First-principles data

intermediate in the aqueous cleavage of the Si-Sn bond of SiH2(OH)-SnH3 (a cluster model of SiGeSn) by water, 3 further explicit waters, in pure water, direct path with no adduct; at this point: with the bond broken and a new group on the center
functional: B3LYP-D4/C-PCM
distance between the central Si and the leaving Sn: 4.503 Å

third transition state for cleavage of the Si–Sn bond in the SiGeSn cluster model Si(OH)3-SnH3 by OH⁻ in aqueous solution, 3 further explicit waters, etchant at 1 mol/L, associative path; at this point: H transfer
functional: B3LYP-D4/C-PCM
distance between the central Si and the leaving Sn: 4.232 Å
absolute value of the imaginary frequency: 1095 cm^-1